At the r2SCAN level, a freestanding 1.18-nm-diameter nanowire oriented along the [110] direction of OsSi (space group Pm-3m) (36 atoms per repeat, as Os18Si18, 300 K, current along the wire) (remark: not checked against measurements; magnetic here, unlike the bulk, perhaps spuriously; functionals differ widely on its moments; its moments gain little, and may vanish with more k-points) shows a ballistic conductance for a Fermi level shift of -0.2 eV of 6.60 G₀, a ballistic conductance for a Fermi level shift of -0.1 eV of 7.75 G₀, a ballistic conductance for a Fermi level shift of +0.1 eV of 6.98 G₀ and a ballistic conductance for a Fermi level shift of +0.2 eV of 6.90 G₀.
According to transition-state theory on HSE06//r²SCAN+rVV10 with r²SCAN+rVV10's prefactor, a single Na adatom on one-layer MoTe2 (remark: the same calculation in r2SCAN+rVV10 missed its lab check on barriers; only a scale, as the barrier is under 3 kT) has a k_hop per path along the easiest direction (T = 25 °C) of 2.6e+11 s⁻¹, a k_hop per path along the easiest direction (T = 100 °C) of 3.9e+11 s⁻¹, a k_hop per path along the easiest direction (T = 250 °C) of 6e+11 s⁻¹ and a k_hop per path along the easiest direction (T = 400 °C) of 7.7e+11 s⁻¹.
According to PBEsol, the band of the Si-O stretch of OH bonded to Si (mixed with the bend of OH bonded to Si; motion of the slab's own bonds; the lower in wavenumber of 2 such; 2 modes per cell) at the reacting site after the step Ru(chd)(CO)3 → Ru(chd)(CO)2* + CO (chd = 1,3-cyclohexadiene) on α-cristobalite SiO2(101) with 4.9 single silanols per nm² (1.6 nm² cell) (remark: the product may have lower forms) has a mean bond distance of the stretching bonds of 1.635 angstrom.
According to ωB97M-V/SMD//B3LYP-D4, water-induced Si–C bond rupture facilitated by aqueous NH3 in the organosilicate low-k model compound Si(OSiH3)2(OH)-CH3 (3 further explicit waters, etchant at 1 mol/L, associative path) (remark: this method missed its lab check) has a gas-phase electronic contribution to the activation free energy at 25 °C of 112.2 kJ/mol, a continuum solvation component of the Gibbs free energy barrier at 25 °C of -12.3 kJ/mol, a vibrational zero-point term in the activation Gibbs energy at T = 25 °C of 4.8 kJ/mol, a thermal enthalpy part of the Gibbs energy barrier at 25 °C of -3.6 kJ/mol and a −TΔ‡S (25 °C) of 63.6 kJ/mol.
According to r2SCAN, an O atom (bonded to 2 Ga; to 3 Ga without the defect; 3.18 Å from the defect) at interstitial H (charge -1; as a hydroxyl; nearest metals Ga at 2.5 Å, Ga at 2.5 Å, Ga at 2.7 Å, Ga at 2.9 Å and Ga at 3.1 Å) in amorphous Ga2O3 (a-Ga2O3) (remark: such values missed their lab check; a learned potential made the glass; metals trap two of the electrons) has an oxygen-17 quadrupolar coupling C_Q of 5.30 MHz and an electric field gradient asymmetry parameter of 0.36.
At the LAK on r²SCAN geometries level, an O atom (bonded to 3 In and 1 Ga at 1.84 to 2.65 Å) in a-In-Ga-O (cation ratio In:Ga = 2:1) (defect-free, quenched sample 5) (remark: such values missed their lab check; a learned potential made the glass) shows an oxygen-17 quadrupolar coupling C_Q of -3.25 MHz.
According to r²SCAN + T-matrix and Boltzmann transport, Au on Zn's site in wurtzite ZnO (space group P63mc) (charge +1, Au relaxed off the site, no free-carrier scattering, 1e20 defects/cm³) (remark: this method missed its lab check on dopants that give free carriers; the defect's scattering is probably a little low; the longest shear waves are probably too slow; sensitive to a small gap between the defect's levels) has a mode-averaged phonon-defect scattering rate at ν = 0.5 THz of 0.081 ns⁻¹ and a mode-averaged phonon-defect scattering rate at ν = 1 THz of 1.7 ns⁻¹.
According to HSE06-D3(BJ)//r²SCAN+rVV10, the reaction Si4H10(g) → Si2H5* + Si2H5* (dissociative adsorption; the two halves go to the two atoms of one dimer) at whichever two nearby dimer atoms give the lowest path (bare Si and bare Si) on unpassivated, adsorbate-free Si(001) surface, 2×1 (2.36 nm² cell) (remark: not checked against measurements) has a binding energy before reaction (negative if bound) of -1.29 eV, an energy of reaction, from isolated reactants to product of -3.25 eV and an E(product, best site found) − E(separated reactants) of -3.26 eV.